Calculated properties

Pd₈Co in I4/mmm | PBEsol+DMFT | long-time d-shell moment in the paramagnet (maximum over sites) 1.946 Bohr magnetons | largest instantaneous d-shell moment m_inst 2.030 Bohr magnetons
Ti2AgCuAl2 in Amm2 | PBEsol+DMFT | long-time d-shell moment in the paramagnet (maximum over sites) 0.726 Bohr magnetons | largest instantaneous d-shell moment m_inst 1.780 Bohr magnetons
MoRu3Si2 in P4/mmm | HSE06 | calculated band gap Eg 0.00 eV
Ti₄C₂PSe in P6̄m2, neutral P on the Se site, supercell of 32 atoms | r2SCAN | average outward displacement of the defect's nearest neighbors -0.054 angstrom | max. displacement of host atoms 0.054 angstrom
PdPt₃V₂ in Cmmm, (100) facet, 7.7 Å thick film | PBEsol | γ_surf 2.50 J/m²
BeCs₄AsP in R3m | PET-OMAD-S (machine-learned potential) | formation energy -0.38 eV atom⁻¹
LaFAt₂ in R3m, 2D form, 2 monolayers | rVV10 | cleaving energy 0.32 J/m²
Co₅Ru in P3̄m1 | PBEsol | electronic density of states near the Fermi level (within about 0.4 eV) 1.043 states/eV per atom | electron spin polarization in an energy window around EF -32.17 % | maximum local spin moment 1.656 Bohr magnetons
Cu2CdGeSe2Te2 in C2, Pb substituting for Ge, 1 in 4 | PBEsol | calculated max. energy gap near EF 0.207 eV | calculated E_gap (HOMO-LUMO) 0.000 eV
ZnPt₂Sc in I4̄m2, (100) facet, 5.7 Å thick film | HSE06 (remark: doubtful: it includes the strain energy of another functional's geometry) | γ_surf 1.83 J/m²
La2Pd2Au3 in C2/m, (001) surface, 13.4 Å film | r2SCAN+SOC | γ_surf 1.19 J/m²
Al₅TaTi₄ in P2/m, neutral Ta on the Ti site (next to 8 Al and 4 Ti), 30 atoms per supercell, pure elements as reference | r2SCAN+SOC (remark: doubtful: it includes the strain energy of another functional's geometry) | defect formation enthalpy ΔHf 0.29 eV
HgCe in Pm3̄m, (110) facet, 8.0 Å thick film | LDA (remark: doubtful: it includes the strain energy of another functional's geometry) | γ_surf 0.97 J/m²
In₃HfSc₂ in P4/mmm, (101) facet, 9.2 Å thick film | rev-vdW-DF2 (remark: doubtful: it includes the strain energy of another functional's geometry) | γ_surf 1.44 J/m²
Cr4Ga in I4/m | SevenNet-l3i5 (machine-learned potential) | lowest zone-center optical phonon frequency (negative if imaginary) 99.55 cm^-1
rock salt PbPo, (110) facet, 13.9 Å thick film | r2SCAN | calculated lowest direct band-gap energy E_dir 0.834 eV
NiVGe in Pnma, (010) facet, 3.6 Å thick film | PBEsol | electron work function 4.55 eV
Mn₄WTi in F4̄3m | r2SCAN | unit-cell parameter a 6.645 angstrom
NiDy₂BaO₅ in Immm, (100) facet, 7.5 Å thick film | PBEsol+DMFT | long-time d-shell moment in the paramagnet (maximum over sites) 1.880 Bohr magnetons | largest instantaneous d-shell moment m_inst 1.917 Bohr magnetons
Zn₂AgLa in Fm3̄m, neutral missing Zn atom, 32 atoms per supercell, pure elements as reference | HSE06 (remark: doubtful: it includes the strain energy of another functional's geometry) | defect formation enthalpy ΔHf 0.60 eV
WTa₂S₅Se in Cm, 2D form, 1 ML | r2SCAN-L (remark: doubtful: it includes the strain energy of another functional's geometry) | formation energy -1.01 eV atom⁻¹
SnGe2 in I-4m2, (100) surface, 8.4 Å film, hydrogen-capped | r2SCAN | E_surf with the bulk solid and H₂ molecules as reference states 0.373 J/m²
InAl2BAs4 in R3m, (11-20) surface, 9.8 Å film | r2SCAN | γ_surf 0.48 J/m²
Ta₂TiMgO₈ in C2, neutral missing O atom (next to 1 Ta and 1 Ti), supercell of 24 atoms | r2SCAN | average outward displacement of the defect's nearest neighbors -0.076 angstrom | max. displacement of host atoms 0.610 angstrom
FeSr₂BaO₅ in Immm, (010) facet, 11.7 Å thick film | r2SCAN | γ_surf 1.13 J/m²
InBSb2 in P3m1, (11-20) surface, 6.1 Å film | HSE06 (remark: doubtful: this k-mesh is coarse for a metal) | EA 3.72 eV
pyrite CoS₂ | LDA | magnetic moment 0.30 μ_B/atom; vs measured: saturation moment per atom = 0.28 μB (ground state)
InSc₄GeC₂ in P6̄m2 | LDA | electronic density of states near the Fermi level (within about 0.2 eV) 0.458 states/eV per atom
Nb4V2CN5 in P3m1, neutral C vacancy, 48-atom cell, from the pure elements | SOGGA (remark: doubtful: it includes the strain energy of another functional's geometry) | defect formation enthalpy ΔHf 1.53 eV
MgCu3Zn9 in P-1, neutral Mg-on-Zn antisite (14-fold site), 26-atom cell, from the pure elements | r2SCAN | defect formation enthalpy ΔHf -0.06 eV
MoTiV₂O₈ in Immm, (001) facet, 9.8 Å thick film | r2SCAN | electron work function 5.24 eV
Sc₂Te₃ in Immm, (010) facet, 14.4 Å thick film | HISS | IP 5.54 eV